{"compound": "Pu2TcPt3Si4", "space_group": "P-4m2, no. 115", "method": "r²SCAN", "magnitude of the spin contribution to the plutonium magnetic moment in the presence of SOC [μ_B]": 4.65}
{"compound": "KMgPuCl6", "space_group": "P-31c, no. 163", "method": "r2SCAN+rVV10", "magnitude of the spin contribution to the plutonium magnetic moment in the presence of SOC [μ_B]": 4.55, "net spin moment μ_S from a spin-orbit calculation [μB per formula unit]": 4.86}
{"compound": "MnPd2Pt", "space_group": "P4/mmm", "method": "r²SCAN", "magnitude of the spin contribution to the manganese magnetic moment in the presence of SOC [μ_B]": 4.13}
{"compound": "Na2Cm(CO3)(PO4)", "space_group": "P21/m", "method": "r²SCAN", "absolute local spin moment on curium including SOC [μ_B]": 6.23}
{"compound": "CmAsO3", "space_group": "P21/m, no. 11", "method": "r²SCAN", "absolute local spin moment on curium including SOC [μ_B]": 6.37}
{"compound": "PbCdMn2F8", "space_group": "Cmmm, no. 65", "method": "r2SCAN+U", "magnitude of the spin contribution to the manganese magnetic moment in the presence of SOC [μ_B]": 4.23}
{"compound": "MoFe2Pt", "space_group": "I-4m2, no. 119", "method": "r²SCAN", "magnitude of the spin contribution to the molybdenum magnetic moment in the presence of SOC [μ_B]": 0.86, "net spin moment μ_S from a spin-orbit calculation [μB per formula unit]": 3.92}
{"compound": "RbFeHfTe3", "space_group": "P-1, no. 2", "method": "r2SCAN+rVV10", "magnitude of the spin contribution to the iron magnetic moment in the presence of SOC [μ_B]": 2.94, "magnitude of the spin contribution to the hafnium magnetic moment in the presence of SOC [μ_B]": 0.15}
{"compound": "K2TlMoCl8", "space_group": "P2/m", "method": "r2SCAN+U+rVV10", "magnitude of the spin contribution to the molybdenum magnetic moment in the presence of SOC [μ_B]": 2.10}
{"compound": "CuPtAsO6", "space_group": "P-31c, no. 163", "method": "r²SCAN", "magnitude of the spin contribution to the copper magnetic moment in the presence of SOC [μ_B]": 0.85, "magnitude of the spin contribution to the platinum magnetic moment in the presence of SOC [μ_B]": 0.17, "net spin moment μ_S from a spin-orbit calculation [μB per formula unit]": 1.94}
{"compound": "RbAm2Cl6", "space_group": "P-31m, no. 162", "method": "r2SCAN+rVV10", "magnitude of the spin contribution to the americium magnetic moment in the presence of SOC [μ_B]": 5.98, "net spin moment μ_S from a spin-orbit calculation [μB per formula unit]": 12.71}
{"compound": "Rb2NpF6", "space_group": "P-31m, no. 162", "method": "r²SCAN", "magnitude of the spin contribution to the neptunium magnetic moment in the presence of SOC [μ_B]": 2.45, "net spin moment μ_S from a spin-orbit calculation [μB per formula unit]": 2.87}
{"compound": "Ac2TiVS6", "space_group": "P21/c, no. 14", "method": "r²SCAN", "magnitude of the spin contribution to the vanadium magnetic moment in the presence of SOC [μ_B]": 2.16}
{"compound": "MnH2I5", "space_group": "P1", "method": "r2SCAN+U+rVV10", "magnitude of the spin contribution to the manganese magnetic moment in the presence of SOC [μ_B]": 4.47}
{"compound": "LiPu3Cl8", "space_group": "R-3m, no. 166", "method": "r2SCAN+rVV10", "magnitude of the spin contribution to the plutonium magnetic moment in the presence of SOC [μ_B]": 5.13, "net spin moment μ_S from a spin-orbit calculation [μB per formula unit]": 16.60}
{"compound": "iron(II) telluride", "space_group": "Cmme, no. 67", "method": "r2SCAN+rVV10", "magnitude of the spin contribution to the iron magnetic moment in the presence of SOC [μ_B]": 3.06}
{"compound": "TlCrCl3", "space_group": "Pnma, no. 62", "method": "r2SCAN+U+rVV10", "magnitude of the spin contribution to the chromium magnetic moment in the presence of SOC [μ_B]": 3.42}
{"compound": "CeAuGe", "space_group": "P63/mmc, no. 194", "method": "r²SCAN", "magnitude of the spin contribution to the cerium magnetic moment in the presence of SOC [μ_B]": 1.00, "net spin moment μ_S from a spin-orbit calculation [μB per formula unit]": 1.03}
{"compound": "Ra2NiBr6", "space_group": "P21/c", "method": "r2SCAN+U+rVV10", "magnitude of the spin contribution to the nickel magnetic moment in the presence of SOC [μ_B]": 1.62}
{"compound": "TlIn2CrCl6", "space_group": "P21/c", "method": "r2SCAN+U+rVV10", "magnitude of the spin contribution to the chromium magnetic moment in the presence of SOC [μ_B]": 2.74, "net spin moment μ_S from a spin-orbit calculation [μB per formula unit]": 3.00}
{"compound": "Na3Cr2US6", "space_group": "C2/m, no. 12", "method": "r²SCAN", "magnitude of the spin contribution to the chromium magnetic moment in the presence of SOC [μ_B]": 3.11, "magnitude of the spin contribution to the uranium magnetic moment in the presence of SOC [μ_B]": 2.00, "net spin moment μ_S from a spin-orbit calculation [μB per formula unit]": 8.88}
{"compound": "Pd5Au", "space_group": "Cmmm", "method": "r²SCAN", "magnitude of the spin contribution to the palladium magnetic moment in the presence of SOC [μ_B]": 0.25, "net spin moment μ_S from a spin-orbit calculation [μB per formula unit]": 1.19}
{"compound": "CsAg2HgF8", "space_group": "P-1, no. 2", "method": "r²SCAN", "magnitude of the spin contribution to the silver magnetic moment in the presence of SOC [μ_B]": 0.27, "net spin moment μ_S from a spin-orbit calculation [μB per formula unit]": 1.00}
{"compound": "LiTl2CmCl6", "space_group": "P-1", "method": "r2SCAN+rVV10", "absolute local spin moment on curium including SOC [μ_B]": 6.48}
{"compound": "NiPd6Au", "space_group": "P4/mmm, no. 123", "method": "r²SCAN", "magnitude of the spin contribution to the nickel magnetic moment in the presence of SOC [μ_B]": 1.13, "net spin moment μ_S from a spin-orbit calculation [μB per formula unit]": 2.71}
{"compound": "BiInIrO6", "space_group": "P-31c, no. 163", "method": "r²SCAN", "magnitude of the spin contribution to the iridium magnetic moment in the presence of SOC [μ_B]": 0.90, "magnitude of the spin contribution to the oxygen magnetic moment in the presence of SOC [μ_B]": 0.13}
{"compound": "LaZrSb", "space_group": "I4/mmm, no. 139", "method": "r2SCAN+rVV10", "magnitude of the spin contribution to the lanthanum magnetic moment in the presence of SOC [μ_B]": 0.21}
{"compound": "MnPuF6", "space_group": "Fm-3m, no. 225", "method": "r2SCAN+U", "magnitude of the spin contribution to the manganese magnetic moment in the presence of SOC [μ_B]": 4.20, "magnitude of the spin contribution to the plutonium magnetic moment in the presence of SOC [μ_B]": 3.47, "net spin moment μ_S from a spin-orbit calculation [μB per formula unit]": 8.85}
{"compound": "NiPd2Pt3", "space_group": "C2/c, no. 15", "method": "r²SCAN", "magnitude of the spin contribution to the nickel magnetic moment in the presence of SOC [μ_B]": 1.21, "magnitude of the spin contribution to the palladium magnetic moment in the presence of SOC [μ_B]": 0.21, "magnitude of the spin contribution to the platinum magnetic moment in the presence of SOC [μ_B]": 0.25, "net spin moment μ_S from a spin-orbit calculation [μB per formula unit]": 2.27}
{"compound": "TlCdMoF7", "space_group": "Cmcm, no. 63", "method": "r2SCAN+U", "magnitude of the spin contribution to the molybdenum magnetic moment in the presence of SOC [μ_B]": 1.15, "net spin moment μ_S from a spin-orbit calculation [μB per formula unit]": 2.00}
{"compound": "CrTa2Te6", "space_group": "P-1, no. 2", "method": "r2SCAN+rVV10", "magnitude of the spin contribution to the chromium magnetic moment in the presence of SOC [μ_B]": 2.99, "net spin moment μ_S from a spin-orbit calculation [μB per formula unit]": 0.52}
{"compound": "Ta2VSe6", "space_group": "C2/m, no. 12", "method": "r2SCAN+rVV10", "magnitude of the spin contribution to the vanadium magnetic moment in the presence of SOC [μ_B]": 1.95}